Computed values

HfPtSi (space group F-43m), (110) surface, 8.6 Å film
functional: PBE
CBM depth below vacuum: 4.0 eV

Cd2Zn3S5 (space group R3m), (11-20) surface, 7.8 Å film
functional: PBEsol+D3(BJ)
CBM depth below vacuum: 3.8 eV

Cd4SSeTe2 (space group R3m), (11-20) surface, 4.4 Å film
functional: PBEsol
CBM depth below vacuum: 3.6 eV

diamond cubic silicon(111), 15.7 Å thick hydrogen-passivated film
functional: HSE06
CBM depth below vacuum: 3.6 eV

SnGeTe₂(010) (space group Cm), 8.6 Å thin film
functional: LAK
CBM depth below vacuum: 3.8 eV

CuPt-ordered InGaSb₂(112̄0), 6.8 Å thin film
functional: HSE06
CBM depth below vacuum: 4.3 eV

ScCdInO₄(112̄0) (space group R3m), 5.1 Å thin film
functional: PBE0
CBM depth below vacuum: 2.9 eV

indium monotelluride (InTe), 2D form
functional: PBE
CBM depth below vacuum: 4.1 eV

Al₂NP(112̄0) (space group R3m), 5.2 Å thin film
functional: PBEsol+D3(BJ)
CBM depth below vacuum: 4.5 eV

germanium phosphide (GeP) (space group C2/m), 2D form, 1L
functional: PBEsol+D3(BJ)
CBM depth below vacuum: 4.0 eV

monoclinic ZrO2 (space group P21/c), (010) surface, 7.8 Å film
functional: HSE06@PBE
CBM depth below vacuum: 1.3 eV
experiment: ZrO2 (phase not stated): electron affinity 2.4 eV

PdPtBr4, sheet
functional: LDA
remark: doubtful
CBM depth below vacuum: 4.9 eV

NaCl-type strontium sulfide(001), 8.9 Å thin film
functional: HSEsol
CBM depth below vacuum: 1.8 eV

monoclinic AlGaO3 (space group C2/m), (100) surface, 5.9 Å film
functional: PBEsol
CBM depth below vacuum: 4.0 eV

scandium aluminate (ScAlO₃) (space group R3c), (112̄0)-oriented surface, 7.6 Å thin film
functional: PBE
CBM depth below vacuum: 2.9 eV

AgCrP₂Se₆ (space group C2), 2D form, 2 layers thick
functional: rev-vdW-DF2
CBM depth below vacuum: 4.7 eV

Al₃InAsSb₃(112̄0) (space group R3m), 8.7 Å thin film
functional: PBEsol+D3(BJ)
CBM depth below vacuum: 4.2 eV

germanium telluride (GeTe), 2D form
functional: r²SCAN
CBM depth below vacuum: 3.5 eV

2H-tin disulfide (space group P3̄m1), 2D form, 3 layers thick
functional: PBE+D3(BJ)
CBM depth below vacuum: 5.2 eV
experiment: SnS2 (P-3m1): electron affinity 4.16 eV (single crystal, 300 K, slight surface contamination, possible band bending, XPS and IPES)

In2Ga3PAs4 (space group R3m), (11-20) surface, 4.1 Å film
functional: PBEsol
CBM depth below vacuum: 3.7 eV

HfZrS₂Te₂, Vac_{Te}⁰ center (next to 1 Hf and 2 Zr) in a sheet, supercell of 36 atoms
functional: HSE06
remark: doubtful
CBM depth below vacuum: 4.5 eV

InAl₃AsBi₃(010) (space group Cm), 11.1 Å thin film
functional: LDA
CBM depth below vacuum: 4.3 eV

periclase (magnesium oxide), (001)-oriented surface, 6.3 Å thin film
functional: PBEsol
CBM depth below vacuum: 1.7 eV
experiment: MgO (Fm-3m): electron affinity 1 eV

BeZn₃S₃Se(112̄0) (space group P3m1), 5.6 Å thin film
functional: HSE03
CBM depth below vacuum: 3.1 eV